Computed values

## tetragonal Mg2Ni2H (P4/mmm, no. 123), element: H
r2SCAN meta-GGA results
computed energy gap Eg of the framework with all H atoms removed: 0.00 eV